optB86b-vdW on r2SCAN geometries gives Pt impurity in cubic TaC in Fm-3m (chemical potentials bounded by the elemental phases or spontaneous vacancy formation, competing compounds not considered) (remark: the same calculation in r2SCAN missed its lab check) an equilibrium E_a for C-vacancy-assisted diffusion from the ground-state site, Ta-rich of 3.24 eV and an equilibrium activation energy for diffusion by the C vacancy mechanism, relative to its most stable site (C-rich limit) of 3.98 eV.
r2SCAN meta-GGA predicts that Mn impurity in cubic TiC in Fm-3m (chemical potentials bounded by the elemental phases or spontaneous vacancy formation, competing compounds not considered) (remark: this method missed its lab check; this route is in doubt) has an equilibrium E_a for C-vacancy-assisted diffusion from the ground-state site, Ti-rich of 5.18 eV and an equilibrium activation energy for diffusion by the C vacancy mechanism, relative to its most stable site (C-rich limit) of 7.57 eV.
PBEsol on r2SCAN geometries gives Ru impurity in hexagonal MoC in P-6m2 (chemical potentials bounded by the elemental phases or spontaneous vacancy formation, competing compounds not considered) (remark: the same calculation in r2SCAN missed its lab check; may not be converged with the cell's size; this route is in doubt) an equilibrium E_a for C-vacancy-assisted diffusion from the ground-state site, Mo-rich of 8.95 eV and an equilibrium activation energy for diffusion by the C vacancy mechanism, relative to its most stable site (C-rich limit) of 10.30 eV.
optB86b-vdW on r2SCAN geometries gives dissolved Ru in WC in P-6m2 (rich limits set by the pure elements or spontaneous vacancies, ignoring other compounds) (remark: the same calculation in r2SCAN missed its lab check; this route is in doubt) an equilibrium E_a for C-vacancy-assisted diffusion from the ground-state site, W-rich of 10.48 eV and an equilibrium activation energy for diffusion by the C vacancy mechanism, relative to its most stable site (C-rich limit) of 11.96 eV.